Calculated properties

According to DFT (r2SCAN), intermetallic PdCu (R-3m, rhombohedral) (at 6 GPa) has a relative volume change of -3.141 %.
According to DFT (r2SCAN), Y8Te3 (R-3m) (at 2 GPa) has a relative volume change of -4.058 %.
At the DFT (r2SCAN) level, TiMoCSi (R3m, rhombohedral) (at 3 GPa) shows a relative volume change of -1.585 %.
At the DFT (r2SCAN) level, intermetallic Ru3CoNiAl5 (P4mm, tetragonal) (at 4 GPa) shows a relative volume change of -1.876 %.
According to DFT (r2SCAN), intermetallic MnCo3Pt2Ni2 (P-4m2, tetragonal) (at 8 GPa) has a relative volume change of -3.479 %.
According to DFT-PBEsol, gamma-MnS (P63mc, hexagonal) (at 1 GPa) (remark: not the ground state) has a relative volume change of -2.198 %.
According to DFT (r2SCAN), Ga3InBAs5 (R3m, rhombohedral) (at 8 GPa) has a relative volume change of -8.522 %.
At the DFT (r2SCAN) level, intermetallic Ti3Co2Au3 (P-62m, hexagonal) (at 8 GPa) shows a relative volume change of -4.054 %.